First-principles data

At the r²SCAN + spin-orbit coupling level, ordered ScOI0.5Br0.5 in C2/m, no. 12 shows a magnitude of the valence-band spin splitting of 0.00 meV, a linear-in-k valence-band spin-splitting parameter of 0.00 eV Å, a CB spin splitting of 0.00 meV and a spin-splitting parameter α of the conduction band of 0.00 eV Å.

At the r²SCAN + spin-orbit coupling level, Cs8O3Br2 in C2/m, no. 12 shows a magnitude of the valence-band spin splitting of 0.00 meV, a linear-in-k valence-band spin-splitting parameter of 0.00 eV Å, a CB spin splitting of 0.00 meV and a spin-splitting parameter α of the conduction band of 0.00 eV Å.

At the r²SCAN + spin-orbit coupling level, CuSnIrS4 in Imma shows a magnitude of the valence-band spin splitting of 0.00 meV, a linear-in-k valence-band spin-splitting parameter of 0.00 eV Å, a CB spin splitting of 0.00 meV and a spin-splitting parameter α of the conduction band of 0.00 eV Å.

At the r²SCAN + spin-orbit coupling level, LaMg3As3 in Pnma, no. 62 shows a magnitude of the valence-band spin splitting of 0.00 meV, a linear-in-k valence-band spin-splitting parameter of 0.00 eV Å, a CB spin splitting of 0.00 meV and a spin-splitting parameter α of the conduction band of 0.00 eV Å.

According to r²SCAN + spin-orbit coupling, C4H4O2N2 in P-1 has a magnitude of the valence-band spin splitting of 0.00 meV, a linear-in-k valence-band spin-splitting parameter of 0.00 eV Å, a CB spin splitting of 0.00 meV and a spin-splitting parameter α of the conduction band of 0.00 eV Å.

At the r²SCAN + spin-orbit coupling level, AgGaCr2O8 in P-3, no. 147 shows a magnitude of the valence-band spin splitting of 0.00 meV, a linear-in-k valence-band spin-splitting parameter of 0.00 eV Å, a CB spin splitting of 0.00 meV and a spin-splitting parameter α of the conduction band of 0.00 eV Å.

At the r²SCAN + spin-orbit coupling level, Pb2TiF8 in C2/m, no. 12 shows a magnitude of the valence-band spin splitting of 0.00 meV, a linear-in-k valence-band spin-splitting parameter of 0.00 eV Å, a CB spin splitting of 0.00 meV and a spin-splitting parameter α of the conduction band of 0.00 eV Å.

At the r²SCAN + spin-orbit coupling level, LiSrBO3 in P21/c shows a magnitude of the valence-band spin splitting of 0.00 meV, a linear-in-k valence-band spin-splitting parameter of 0.00 eV Å, a CB spin splitting of 0.00 meV and a spin-splitting parameter α of the conduction band of 0.00 eV Å.

At the r²SCAN + spin-orbit coupling level, BaYMgNbO6 in P1, no. 1 shows a magnitude of the valence-band spin splitting of 7 meV, a linear-in-k valence-band spin-splitting parameter of 0.08 eV Å, a CB spin splitting of 6 meV and a spin-splitting parameter α of the conduction band of 0.07 eV Å.

According to r²SCAN + spin-orbit coupling, C6H4N2S4 in P21/c, no. 14 has a magnitude of the valence-band spin splitting of 0.00 meV, a linear-in-k valence-band spin-splitting parameter of 0.00 eV Å, a CB spin splitting of 0.00 meV and a spin-splitting parameter α of the conduction band of 0.00 eV Å.

At the r²SCAN + spin-orbit coupling level, ordered K1.5Li0.5ZnF4 in P-3m1, no. 164 shows a magnitude of the valence-band spin splitting of 0.00 meV, a linear-in-k valence-band spin-splitting parameter of 0.00 eV Å, a CB spin splitting of 0.00 meV and a spin-splitting parameter α of the conduction band of 0.00 eV Å.

According to r²SCAN + spin-orbit coupling, PaO2F in P3m1, no. 156 has a magnitude of the valence-band spin splitting of 140 meV, a linear-in-k valence-band spin-splitting parameter of 0.48 eV Å and a CB spin splitting of 210 meV.

According to r²SCAN + spin-orbit coupling, CsRbTeF6 in P3, no. 143 has a magnitude of the valence-band spin splitting of 3 meV and a CB spin splitting of 110 meV.

According to r²SCAN + spin-orbit coupling, RbHgSbCl6 in P312, no. 149 has a magnitude of the valence-band spin splitting of 4 meV and a CB spin splitting of 0.00 meV.

According to r²SCAN + spin-orbit coupling, C26H24N2O4 in P-1, no. 2 has a magnitude of the valence-band spin splitting of 0.00 meV, a linear-in-k valence-band spin-splitting parameter of 0.00 eV Å, a CB spin splitting of 0.00 meV and a spin-splitting parameter α of the conduction band of 0.00 eV Å.

According to r²SCAN + spin-orbit coupling, AgC4NH3I in P-1 has a magnitude of the valence-band spin splitting of 0.00 meV, a linear-in-k valence-band spin-splitting parameter of 0.00 eV Å, a CB spin splitting of 0.00 meV and a spin-splitting parameter α of the conduction band of 0.00 eV Å.

At the r²SCAN + spin-orbit coupling level, AgGe2O2(AsO4) in C2/c, no. 15 shows a magnitude of the valence-band spin splitting of 0.00 meV, a linear-in-k valence-band spin-splitting parameter of 0.00 eV Å, a CB spin splitting of 0.00 meV and a spin-splitting parameter α of the conduction band of 0.00 eV Å.

According to r²SCAN + spin-orbit coupling, Fr3K2H5 in C2/m has a magnitude of the valence-band spin splitting of 0.00 meV, a linear-in-k valence-band spin-splitting parameter of 0.00 eV Å, a CB spin splitting of 0.00 meV and a spin-splitting parameter α of the conduction band of 0.00 eV Å.

According to r²SCAN + spin-orbit coupling, RbF·H2O in Pnma, no. 62 has a magnitude of the valence-band spin splitting of 0.00 meV, a linear-in-k valence-band spin-splitting parameter of 0.00 eV Å, a CB spin splitting of 0.00 meV and a spin-splitting parameter α of the conduction band of 0.00 eV Å.

According to r²SCAN + spin-orbit coupling, Zn2VN3 in Cmc21, no. 36 has a magnitude of the valence-band spin splitting of 14 meV and a CB spin splitting of 0.00 meV.

According to r²SCAN + spin-orbit coupling, Pa2OF8 in C2/m, no. 12 has a magnitude of the valence-band spin splitting of 0.00 meV, a linear-in-k valence-band spin-splitting parameter of 0.00 eV Å, a CB spin splitting of 0.00 meV and a spin-splitting parameter α of the conduction band of 0.00 eV Å.

According to r²SCAN + spin-orbit coupling, Na2LiAlP2 in Cmce, no. 64 has a magnitude of the valence-band spin splitting of 0.00 meV, a linear-in-k valence-band spin-splitting parameter of 0.00 eV Å, a CB spin splitting of 0.00 meV and a spin-splitting parameter α of the conduction band of 0.00 eV Å.

At the r²SCAN + spin-orbit coupling level, chalcopyrite BeGeN2 shows a magnitude of the valence-band spin splitting of 0.00 meV and a CB spin splitting of 0.00 meV.

At the r²SCAN + spin-orbit coupling level, BaHf(AsO4)2 in C2/m, no. 12 shows a magnitude of the valence-band spin splitting of 0.00 meV, a linear-in-k valence-band spin-splitting parameter of 0.00 eV Å, a CB spin splitting of 0.00 meV and a spin-splitting parameter α of the conduction band of 0.00 eV Å.